Calculated properties

r²SCAN predicts that a Zn atom (bonded to 4 O; 3.90 Å from the defect) at an O vacancy (charge 0; the missing O was bonded to 2 In and 1 Zn; nearest metals In at 1.6 Å, Zn at 1.6 Å, In at 2.1 Å, Zn at 2.9 Å and Zn at 3.2 Å) in indium zinc oxide (amorphous, 1 In per 2 Zn) (remark: such values missed their lab check; a learned potential made the glass) has a ⁶⁷Zn NQCC (C_Q) of -15.3 MHz and a η_Q of 0.34.
LAK on r2SCAN geometries predicts that a Zn atom (bonded to 4 O; 3.81 Å from the defect) at an O vacancy holding one H (charge -1; as H on metal; the missing O was bonded to 1 In and 3 Zn; nearest metals Zn at 1.6 Å, Zn at 1.9 Å, In at 2.1 Å, Zn at 2.5 Å and Zn at 3.1 Å) in indium zinc oxide (amorphous, 1 In per 5 Zn) (remark: such values missed their lab check; a learned potential made the glass; it may ionize in a larger cell; metals trap two of the electrons, and in HSE06 such forms are almost never as stable as charge +1) has a ⁶⁷Zn NQCC (C_Q) of 27.1 MHz.
r²SCAN gives a Zn atom (bonded to 4 O at 1.91 to 2.08 Å) (the higher in coupling of 2 such) in amorphous Ga-Zn oxide (Ga:Zn = 1:5) (defect-free, quenched sample 4) (remark: such values missed their lab check; a learned potential made the glass) a ⁶⁷Zn NQCC (C_Q) of 29.9 MHz and a η_Q of 0.51.
LAK on r2SCAN geometries predicts that a Zn atom (bonded to 4 O; 2.87 Å from the defect) at interstitial H (charge -1; as H on metal; nearest metals Ga at 1.7 Å, Zn at 1.7 Å, Ga at 2.6 Å, Zn at 2.9 Å and Zn at 3.3 Å) in gallium zinc oxide (amorphous, 1 Ga per 2 Zn) (remark: such values missed their lab check; a learned potential made the glass; usually not the lowest form at this charge) has a ⁶⁷Zn NQCC (C_Q) of -13.2 MHz.